{"formula": "NbTiZrN3", "sg": "Imm2", "case": "-2.25% uniaxial strain parallel to [100]", "xc": "PBE", "near-Fermi-level density of states (DOS, window half-width ≈ 0.2 eV) [states/eV per atom]": 0.412, "E(ε) − E(0) [meV/atom]": 6.821, "uniaxial stress (tension positive) [GPa]": -8.877}
{"formula": "hcp Al", "xc": "PBE", "near-Fermi-level density of states (DOS, window half-width ≈ 0.2 eV) [states/eV per atom]": 0.423, "mean Fermi speed [10⁵ m/s]": 14.81, "polycrystalline shear modulus in the Voigt-Reuss-Hill approximation [GPa]": 21.81, "Hill Young's modulus E_H [GPa]": 59.71, "elastic stiffness constant C11 [GPa]": 122.8, "elastic stiffness constant C12 [GPa]": 62.32, "measured": "Al (Fm-3m): Young's modulus 70 GPa (bulk); Al (fcc, Fm-3m): shear modulus 26 GPa"}
{"formula": "CoFeLu2C2", "sg": "Pmmm", "xc": "r2SCAN", "remark": "doubtful: the average over energy may be far from the value at the Fermi level itself, and can even change the other way", "near-Fermi-level density of states (DOS, window half-width ≈ 0.2 eV) [states/eV per atom]": 0.342}
{"formula": "MnP-type NiSi", "sg": "Pnma", "case": "-2% biaxial strain in the (010) plane", "xc": "LDA", "remark": "doubtful: the k-mesh, or the interpolation on it, may be too coarse", "near-Fermi-level density of states (DOS, window half-width ≈ 0.2 eV) [states/eV per atom]": 0.230}